{"compound": "Ni2PdGa2", "space_group": "P4/mbm", "method": "DFT (r2SCAN)", "ε″ (interband, 3 eV)": 10, "ε″ (interband, 5 eV)": 9.1}
{"compound": "Cu₁₅AuZn₄", "space_group": "P4/mmm", "method": "DFT (r2SCAN)", "ε″ (interband, 0.5 eV)": 62, "ε″ (interband, 0.75 eV)": 20, "ε″ (interband, 1 eV)": 8.8, "ε″ (interband, 1.25 eV)": 5.0, "ε″ (interband, 1.5 eV)": 3.1, "ε″ (interband, 2 eV)": 4.4}
{"compound": "Y₄MgRu₂Ag", "space_group": "R3̄m", "method": "DFT (r2SCAN)", "ε″ (interband, 0.5 eV)": 37, "ε″ (interband, 0.75 eV)": 33, "ε″ (interband, 1 eV)": 26, "ε″ (interband, 1.25 eV)": 22, "ε″ (interband, 1.5 eV)": 20, "ε″ (interband, 2 eV)": 14}
{"compound": "Ca2Ni2Au", "space_group": "Immm", "method": "DFT (r2SCAN)", "ε″ (interband, 0.5 eV)": 65, "ε″ (interband, 0.75 eV)": 35, "ε″ (interband, 1 eV)": 23, "ε″ (interband, 1.25 eV)": 25, "ε″ (interband, 1.5 eV)": 17, "ε″ (interband, 2 eV)": 15}
{"compound": "MoRh₂B₄", "space_group": "Immm", "method": "DFT (r2SCAN)", "ε″ (interband, 3 eV)": 15, "ε″ (interband, 5 eV)": 11}
{"compound": "Pd₄Pt₅Cu₂", "space_group": "C2/m", "method": "DFT (r2SCAN)", "ε″ (interband, 3 eV)": 12, "ε″ (interband, 5 eV)": 4.6}
{"compound": "YAg₂Si₂", "space_group": "I4/mmm", "method": "DFT (r2SCAN)", "ε″ (interband, 0.5 eV)": 9.0, "ε″ (interband, 0.75 eV)": 40, "ε″ (interband, 1 eV)": 36, "ε″ (interband, 1.25 eV)": 19, "ε″ (interband, 1.5 eV)": 16, "ε″ (interband, 2 eV)": 15}
{"compound": "AuSb₂As", "space_group": "Cm", "method": "DFT (r2SCAN)", "ε″ (interband, 3 eV)": 12, "ε″ (interband, 5 eV)": 4.2}